First-principles data

amorphous Ga-Zn-O with Ga:Zn = 1:2, Zn atom (with a share of the trapped electrons; neighbours O at 1.88 and 2.01 Å; nearest metal Ga at 2.34 Å; 1.53 Å from the defect) at an O vacancy (charge 0; the missing O was bonded to 2 Ga and 1 Zn; nearest metals Zn at 1.5 Å, Ga at 1.9 Å, Ga at 2.4 Å, Ga at 2.9 Å and Zn at 3.2 Å) by LAK ΔSCF on r²SCAN geometries (remark: not checked against measurements; a learned potential made the glass; includes a lasting rearrangement of the glass) => core-level Zn 2p binding-energy shift (relative to its element's mean in the defect-free film) 0.18 eV